| Crystal | Space group | Theory | V/N [Å³ per atom] |
|---|---|---|---|
| trigonal RuCoNiSi<sub>6</sub> | P3m1, No. 156 | DFT (PBEsol) | 13 |